{"compound": "rhombohedral NaPN₂", "space_group": "R3̄m, no. 166", "method": "r2SCAN", "heat of formation [eV atom⁻¹]": -0.34}
{"compound": "monoclinic VLaO₂N", "space_group": "C2, no. 5", "method": "r2SCAN", "ρ [g/cm³]": 6.67, "signed distance to the hull of all other phases (positive above) [meV per atom]": 9, "cohesion energy [eV atom⁻¹]": 6.50}
{"compound": "tetragonal CrCsICl₂", "space_group": "P4₂/mcm, no. 132", "method": "r2SCAN+U", "atomic volume [Å^3/atom]": 32.6}
{"compound": "YPt2Al", "space_group": "Fm-3m", "method": "PBE", "computed electronic band gap [eV]": 0.00}
{"compound": "monoclinic Co₂Na₃SiO₆", "space_group": "C2/m, no. 12", "method": "r2SCAN", "ρ [g/cm³]": 4.61, "cohesion energy [eV atom⁻¹]": 4.73}
{"compound": "rhombohedral perovskite NbKO₃", "method": "r2SCAN", "ρ [g/cm³]": 4.59, "cohesion energy [eV atom⁻¹]": 5.94, "measured": "NbKO3 (orthorhombic, Amm2): density 4.621 g/cm³ (single crystal)"}
{"compound": "cubic CuTi₃C", "space_group": "Pm3̄m, no. 221", "method": "r2SCAN", "atomic volume [Å^3/atom]": 14.0}
{"compound": "CeSnF7", "space_group": "P21", "method": "r2SCAN+U", "shear modulus μ [GPa]": 24.7, "Young's modulus E [GPa]": 60}
{"compound": "RbVF4", "space_group": "P4/mmm", "method": "r2SCAN+U", "atomic volume [Å^3/atom]": 16.3}
{"compound": "tetragonal NbCu₃S₄", "space_group": "I4̄2m, no. 121", "method": "r2SCAN+rVV10", "E_exf per unit area [meV/Å^2]": 20.9}
{"compound": "monoclinic ZnAgF₄", "space_group": "P2₁/c, no. 14", "method": "r2SCAN+rVV10", "site magnetic moment (max.) [μ_B]": 0.55, "spontaneous magnetization [T]": 0.00, "min(E_non-FM) − E_FM [meV per magnetic atom]": -5}
{"compound": "orthorhombic ZnCdCl₄", "space_group": "Cmcm, no. 63", "method": "r2SCAN+rVV10", "heat of formation [eV atom⁻¹]": -1.40}